We ran Meep, on r2SCAN+rVV10 on ReOsGaGe2 (I4mm) and found that its dense-line contrast of the mask is 95.4 % and its reticle-induced offset in best focus between two pitches is 4.8 nm. We ran r2SCAN+rVV10 on Cd2Se3S (Cm, No. 8) and found that its formation energy from the elements is -0.40 eV per atom. When Cs4ZnBeSn2Te8 (Cc) is calculated with DFT (r2SCAN), the formation energy from the elements is -0.80 eV per atom. We ran DFT (r2SCAN) on BaS9 (C2, No. 5) and found that its volume per atom is 29.8 Å³ per atom. When CaMg(TeO3)2 (Pnma, No. 62) is calculated with DFT (r2SCAN), the density is 4.82 g/cm³ and the cohesive energy Ec is 4.50 eV per atom. When GaVO4 (C2221, No. 20) is calculated with r2SCAN+U, the volume per atom is 18.1 Å³ per atom. When Be3I4Br2 (I-42d, No. 122) is calculated with HSE06+D3, the volume per atom is 28.1 Å³ per atom. We ran hybrid DFT (HSE06) on AlF3 (P4/nmm) and found that its calculated smallest direct gap is 10.03 eV. When AlF3 (R-3c) is measured, the band gap is 11.0 eV (approximate value).